First-principles data

Compound & Symmetry & Functional & Magnetic moment [μB/atom] \\
\hline
MgSeTe$_{2}$V$_{2}$ & Ama2 & r2SCAN+rVV10 & 0.00 \\